Formula, Symmetry, Theory, Remark, Energy relative to the composition-weighted average of Bi2TaNbO8 and Al2TaNbO8 in their P2 forms [meV per atom]
AlBiTaNbO8, No. 3, LDA, doubtful: it includes the strain energy of another functional's geometry, 95.71